GaN, (Mn<sub>Ga</sub>–N<sub>i</sub>) defect complex, charge -1, spin 2, about Cs symmetry, nucleus: Ga with 4 N at 1.92 to 1.96 Å, 3.19 Å from the atom with the most spin, mean of 2 alike by HSE (remark: the isotropic part lacks core polarization) → ⁶⁹Ga principal hyperfine coupling constant (smallest in magnitude) 10.3 MHz, gallium-69 hyperfine parameter along the principal axis of second-strongest coupling 11.0 MHz, gallium-69 hyperfine parameter along the principal axis of strongest coupling 12.9 MHz
AsGa, (Be<sub>Ga</sub>–V<sub>As</sub>) defect complex, charge -1, spin 1/2, about Cs symmetry, nucleus: Ga with 4 As at 2.45 to 2.46 Å, 4.13 Å from the atom with the most spin, mean of 2 alike by HSE (remark: this charge is never the stable one; the isotropic part lacks core polarization) → ⁶⁹Ga principal hyperfine coupling constant (smallest in magnitude) 143 MHz, gallium-69 hyperfine parameter along the principal axis of second-strongest coupling 145 MHz, gallium-69 hyperfine parameter along the principal axis of strongest coupling 162 MHz
beta-Ga2O3 (C2/m), Re on Ga's site, charge +1, spin 3/2, on the Ga site with 6 O at a mean 2.00 Å, about Cs symmetry, nucleus: Ga with 4 O at 1.82 to 1.85 Å, 3.39 Å from the atom with the most spin, mean of 2 alike by HSE (remark: the isotropic part lacks core polarization) → ⁶⁹Ga principal hyperfine coupling constant (smallest in magnitude) 14.2 MHz, gallium-69 hyperfine parameter along the principal axis of second-strongest coupling 14.4 MHz, gallium-69 hyperfine parameter along the principal axis of strongest coupling 17.8 MHz